crystal  case  theory  remark  lg(r_net / s⁻¹) per site, competing pathways excluded, T = 250 °C  lg(r_net / s⁻¹) per site, competing pathways excluded, T = 400 °C  lg(r_net / s⁻¹) per site, competing pathways excluded, T = 550 °C
amorphous WO3 with an OH density of 4.1 nm⁻², as a model of native W oxide  reaction MoCl5 → MoCl4* + Cl* at a full inhibitor layer of butylphosphonic acid (bound by BuPO3H2 + OH* → PC4H10O3* + H2O; 1.4 per nm²), 1.46 nm² surface unit cell, gas-phase pressure of 10 Pa  transition-state theory on rev-vdW-DF2//r2SCAN+rVV10  not checked against measurements; from a constrained structure, not a true saddle; in the adsorbed product the ligand only bridges to the surface; one patch of a glass that a learned potential made; the product can fall back, so it assumes a further step that takes 1 s; with estimated vibrations  -10.0  -10.8  -11.3